When Sc6NpO12 [R-3] is calculated with DFT (r2SCAN) (remark: without scattering by spins), the lattice thermal conductivity along a at 300 K by the Boltzmann equation in r2SCAN is 5.99 W/(m K), the lattice thermal conductivity along b at 300 K by the Boltzmann equation in r2SCAN is 5.99 W/(m K), the lattice thermal conductivity along c at 300 K by the Boltzmann equation in r2SCAN is 7.25 W/(m K), the mean lattice thermal conductivity with one isotope of each element at 300 K by the Boltzmann equation in r2SCAN is 6.41 W/(m K) and the lattice thermal conductivity in its best direction at 300 K by the Boltzmann equation in r2SCAN is 7.25 W/(m K).